monoclinic SrCaScRuO6(010) slab in P21 by r2SCAN meta-GGA -> surface energy 1.45 J/m^2
trigonal barium strontium iron nitride Ba2SrFeN3 in P-3 by r2SCAN meta-GGA -> average volume per atom 21.4 Å³/atom
rhombohedral cobalt vanadium nitride CoV2N3 in R-3m by DFT (PBEsol) -> ΔEf -0.85 eV/atom
Mn3InGaAs4 in P-42m by r2SCAN+rVV10 -> maximum local magnetic moment 4.11 μB, saturation magnetization 0.28 T, magnitude of the spin polarisation P at the Fermi energy 11 %, energy gain of the FM state over the most stable alternative spin configuration -306 meV per magnetic atom
monoclinic Zn3GeO5 in C2/m by r2SCAN meta-GGA -> theoretical density 6.17 g/cm^3, energy above the lowest-energy combination of other phases 92 meV atom⁻¹, cohesive energy Ec 4.13 eV/atom
chalcopyrite MgSnAs2 in I-42d by HSE06 hybrid DFT -> calculated smallest valence-to-conduction band separation at the same k-point 1.30 eV, bandgap calculated with spin–orbit coupling (SOC) 1.22 eV
Pt2NiIn in I4/mmm by r2SCAN meta-GGA -> average volume per atom 15.3 Å³/atom
orthorhombic barium nickel oxide Ba3Ni2O5 in Cmce by r2SCAN+U -> theoretical density 5.76 g/cm^3, energy above the lowest-energy combination of other phases 133 meV atom⁻¹